DFT results

Rh (space group Fm-3m), under a constant hydrostatic pressure of 4 GPa, in tension along [100], other stresses relaxed, stress and strain counted from the hydrostatic state by r²SCAN (remark: not checked against measurements; run without spin, though a magnetic state lies lower at the highest stress; approximate; only a few wavevectors were tested) -> σ_true at first loss of stability (by phonon softening) 29.9 GPa, critical engineering tensile strain εc for the first lattice instability 11.1 %
MoSi2 (space group I4/mmm), C11b structure, equibiaxial tension in the (110) plane, out-of-plane stress relaxed by r²SCAN (remark: not checked against measurements; approximate; only a few wavevectors were tested) -> σ_true at first loss of stability (by phonon softening) 29.6 GPa, critical biaxial engineering strain εc for the first instability 8.6 %
Al (space group Fm-3m), in compression along [110], other stresses relaxed by r²SCAN (remark: not checked against measurements; approximate; only a few wavevectors were tested) -> σ_true at first loss of stability (by phonon softening) 33.6 GPa, compressive engineering strain at first instability 12.8 %
MgO (space group Fm-3m), stretched along [110], otherwise unconstrained by r²SCAN (remark: not checked against measurements; approximate; only a few wavevectors were tested) -> σ_true at first loss of stability (by phonon softening) 30.6 GPa, critical engineering tensile strain εc for the first lattice instability 15.3 %